Simulation summary

The reaction Zr* + 4 F* + 2 Htfac(g) → Zr vacancy + ZrF2(tfac)2(g) + 2 HF(g) (tfac = trifluoroacetylacetonate) at a top Zr atom (originally bonded to 6 F; already out on the surface, 6.4 Å from its lattice site) on fluorinated monoclinic ZrO₂(1̄11) surface at a F coverage of 18.0 nm⁻² (1.33 nm² supercell with the surface rebuilt) was studied in ωB97M-V//r2SCAN+rVV10 (remark: r2SCAN+rVV10 missed its lab check on which materials etch; the surface has many rebuilt forms, and lower ones may exist; the surface is metastable, as it has a lower form), where its ΔE_rxn per atom removed (overall reaction) equals 1.96 eV. The (Hf_{Al} + Y_{Al}) complex in corundum (Al₂O₃) (defect charge of -1) was studied in DFT-r2SCAN, where its net Bader charge of one oxygen atom located 3.6 Å from the centre of the defect equals -1.59 e, its net Bader charge of one oxygen atom located 3.8 Å from the centre of the defect equals -1.64 e and its net Bader charge of one oxygen atom located 4.8 Å from the centre of the defect equals -1.66 e. A surface Hf atom (bonded to 6 O, and to O of the adsorbate; 1.9 Å below the adsorbate-free surface's top heavy atom; one of 2 alike) beside the adsorbed product of the step Cr(CO)6 → Cr(CO)5* + CO on hydroxylated monoclinic HfO2(-111), with 2.3 terminal OH and 2.3 bridging OH per nm² (coverage 0.76 per nm²) was studied in HSE06 ΔSCF on r2SCAN+rVV10 geometries (remark: its lab check passed, but had no case like this; its calibration, in a metal, may not carry over; the product may have lower forms; less sure, as electrons probably drifted into a level that the hole pulls down; less sure for a transition metal in a compound), where its Hf 4f7/2 core ionization energy (relative to the vacuum level of the surface with no adsorbate, calibrated using one experimental peak) equals 21.49 eV. acetylacetone (enol) adsorbed on α-cristobalite SiO2(101) with 4.9 Si-H per nm² (coverage 0.61 per nm², reacted: C5H9O2 (with H from the surface, on Si)) was studied in rev-vdW-DF2//r2SCAN+rVV10 (remark: not checked against measurements; other products may be lower), where its E_ads for reactive adsorption from the gas phase (negative if exothermic) equals -1.27 eV. an excess chlorine atom in a-Ta₄N (averaged over supercells, no ZPE correction) was studied in RPBE on rescaled r2SCAN geometries (remark: not checked against measurements; a most stable site has a host atom moved to another place, and a lower one may have been missed; a learned potential made the glass), where its absorption energy per atom at the most stable site relative to Cl₂ gas equals 0.10 eV. Within HSE06 on r2SCAN geometries, an O atom (bonded to 3 In; 3.58 Å from the defect) at an O vacancy holding two H (charge +2; as one H on metal and a hydroxyl; the missing O was bonded to 3 In and 1 Zn; nearest metals In at 2.1 Å, In at 2.2 Å, Zn at 2.7 Å, In at 2.7 Å and Zn at 2.9 Å) in a-InGaZnO (In:Ga:Zn = 3:1:1) (remark: such values missed their lab check; a learned potential made the glass) is found to have a ¹⁷O quadrupolar coupling constant C_Q of 2.77 MHz. The (Sn_{Ge} + V_{Si}) complex in zinc-blende SiGe (an ordered alloy, charge -1, spin 1/2, about Cs symmetry, nucleus: Si with 4 Ge at 2.40 to 2.46 Å, 4.54 Å from the atom with the most spin) was studied in DFT-HSE06 (remark: sensitive to the k-mesh; the isotropic part lacks core polarization), where its ²⁹Si principal hyperfine coupling constant (smallest in magnitude) equals 4.70 MHz, its median-magnitude eigenvalue of A(²⁹Si) equals 4.75 MHz and its silicon-29 hyperfine interaction along the principal axis of strongest coupling equals 7.81 MHz. Within PBEsol on HSE06 geometries, Nb on Zr's site next to a vacancy of O in monoclinic ZrO2 [P21/c] (charge -2, spin 1/2, on the O site with 4 Zr at a mean 2.21 Å, about C1 symmetry, nucleus: Zr with 7 O at 2.05 to 2.28 Å, 3.47 Å from the atom with the most spin) is found to have a Voronoi atomic spin population ρ of 0.004 electrons. Within DD-PBE0 on HSE06 geometries, S on N's site next to a vacancy of Al in wurtzite AlN [P63mc] (charge +1, spin 3/2, about Cs symmetry, nucleus: N with 4 Al at 1.89 Å, 2.87 Å from the atom with the most spin, mean of 2 alike) (remark: the ground state is unsure) is found to have an isotropic hyperfine parameter A_iso of ¹⁴N of 1.39 MHz, an axial part b of the ¹⁴N hyperfine interaction (A∥ = a_iso + 2b) of 0.79 MHz, a ¹⁴N quadrupole coupling constant e²qQ/h of 0.12 MHz and a Voronoi atomic spin population ρ of 0.040 electrons. a lone Nb adatom at a step of Mo(110) whose edge runs along a close-packed row was studied in transition-state theory on PBEsol with r2SCAN+rVV10's prefactor (remark: the same calculation in r2SCAN+rVV10 missed its lab check on barriers), where its single-path rate of terrace migration by hopping at 25 °C equals 9700 s⁻¹, its single-path rate of terrace migration by hopping at 100 °C equals 440000 s⁻¹, its single-path rate of terrace migration by hopping at 250 °C equals 3.5e+07 s⁻¹ and its single-path rate of terrace migration by hopping at 400 °C equals 3.9e+08 s⁻¹. An In atom (bonded to 6 O and 1 H; to 6 O without the defect; 1.94 Å from the defect) at interstitial H (charge -1; as H on metal; nearest metals In at 1.9 Å, In at 1.9 Å, Ga at 2.6 Å, In at 3.2 Å and Ga at 3.3 Å) in a-InGaO (In:Ga = 2:1) was studied in LAK on r2SCAN geometries (remark: such values missed their lab check, which had only other elements; a learned potential made the glass; usually not the lowest form at this charge; includes a lasting rearrangement of the glass), where its C_Q(¹¹⁵In) equals -124 MHz. A Si atom (bonded to 3 H, and to Ir of the surface) of intact adsorbed SiH3 on pristine iridium (111) substrate (coverage = 0.98/nm2) was studied in r2SCAN+rVV10 (remark: at best metastable, as a reacted form is lower), where its length of the Si–H bond equals 1.49 Å, its Si–Ir bond length to the surface equals 2.38 Å and its z coordinate relative to the highest non-hydrogen atom of the slab without adsorbate equals 2.5 Å.